Calculated properties

1. CsScTeSe [R3m]: r²SCAN r2SCAN band gap without spin-orbit coupling 1.18 eV
2. Cu6GaGe [P-6m2]: r²SCAN Ge 4s orbital occupancy per atom 1.6, occupied Ge 4s band center relative to the Fermi level -9.15 eV, Ge 4p orbital occupancy per atom 3.4, occupied Ge 4p band center relative to the Fermi level -4.32 eV
3. AgPbBiF6 [P-31c]: r2SCAN shifted to the HSE06 gap n(0) 1.70, electronic dielectric constant 2.88, real refractive index (589 nm) 1.73, birefringence in the long-wavelength limit 0.031, optical birefringence at 589 nm 0.032, Abbe's number 34
4. C9H14N2O2S [P-1]: r2SCAN+rVV10 average net Bader charge per C atom 0.40 e, average net Bader charge per H atom 0.11 e, average net Bader charge per O atom -1.20 e, average net Bader charge per N atom -1.31 e, average net Bader charge per S atom -0.05 e
5. Zr5GeBi2 [Pbam]: r²SCAN CIE L* 76, CIELAB a* (+ red, − green) -2, b* (CIELAB color) 7, C* 8
6. TiVC [P3m1]: r²SCAN abs. cross section per particle volume (small sphere in water, 400–700 nm) 11 μm²/μm³, abs. cross section per particle volume (small sphere in water, 700–1350 nm) 4.8 μm²/μm³
7. Ni4Pd15Pt [P4/mmm]: r²SCAN magnetic moment per atom 0.48 μB/atom
8. La2Mg6In3 [P-62m]: r²SCAN interband imaginary permittivity ε″ at 3 eV 13, interband imaginary permittivity ε″ at 5 eV 4.2
9. CaZr2Zn3 [P4/mmm]: r²SCAN average net Bader charge per Ca atom 1.28 e, average net Bader charge per Zr atom 1.11 e, average net Bader charge per Zn atom -1.17 e
10. LiPuO2(AsO4) [P-1]: r²SCAN modulus of elasticity in shear 22.8 GPa, Young's modulus E 59.9 GPa, ν 0.32, calculated density 5.49 g/cm^3, inverse volume compressibility 50.2 GPa, universal anisotropic index 1.4
11. Ca3SnI2 [Immm]: r2SCAN+rVV10 shifted to the HSE06 gap n(0) 2.90, electronic dielectric constant 8.39, real refractive index (589 nm) 3.26, birefringence in the long-wavelength limit 0.229, optical birefringence at 589 nm 1.006, absorption threshold for vertical transitions at α = 1 μm⁻¹ 0.75 eV
12. Sm3OsO7 [Cmcm]: r²SCAN mh* (∥ b) 6.6 m0, effective mass of holes in the a direction 14 m0, hole eff. mass (c direction) 49 m0
13. Sc2HfZrP4 [P2/m]: r²SCAN calculated band gap including spin-orbit coupling 0.00 eV
14. V2Fe2Au [P4/mbm]: r²SCAN Curie temperature TC 1190 K, mean-field ordering temperature 1990 K, Weiss temperature θW -4020 K, bandwidth of spin-wave excitations 650 meV
15. LaFeCoC2 [I-4m2]: r²SCAN absorptive part ε2 of the interband dielectric function averaged from 800 to 2500 nm 29
16. hexagonal K2GeF6 [P63mc]: r²SCAN calculated smallest valence-to-conduction band separation at the same k-point 7.33 eV
17. Sr2SnTe2S2 [P21/m]: r2SCAN+rVV10 mh* (∥ b) 0.26 m0, hole effective mass at 2° from the normal to the bc plane 1.1 m0, hole band mass in a direction inclined at 2° to [001] 1.2 m0
18. Ti4TaBi2 [I4/mcm]: r²SCAN total spin magnetic moment with spin-orbit coupling 0.42 μB per formula unit
19. RbLaSeS [R3m]: r2SCAN + spin-orbit coupling valence-band spin-orbit splitting ΔSO 0.27 eV, SOC-induced valence-band spin splitting 0.00 meV, SOC-induced conduction-band spin splitting 0.00 meV
20. Hf2NbPd [P4/mmm]: r²SCAN bare conduction-electron plasma energy Ep 5.36 eV, lowest unscreened intraband plasma energy over electric-field directions 4.04 eV, energy of the lowest plasmon mode 12.57 eV, LSPR quality factor −ε′/ε″ (λ = 633 nm) 0.30, solar absorptivity of the opaque material 36 %, luminous transmittance of a 10 nm thick film 23 %
21. Sc3GeC [Cmcm]: r²SCAN closest Sc–C contact distance 2.29 angstrom, closest Sc–Ge contact distance 2.86 angstrom
22. Ba2CaAg2CuF14 [C2/c]: HSE06 calculated bandgap 0.90 eV
23. AgAu2Bi [P4/mmm]: r²SCAN Bi 6p orbital occupancy per atom 3.3, occupied Bi 6p band center relative to the Fermi level -3.91 eV
24. C8H5Br3FNO [P-1]: r2SCAN + spin-orbit coupling r²SCAN energy gap with spin-orbit interaction 2.81 eV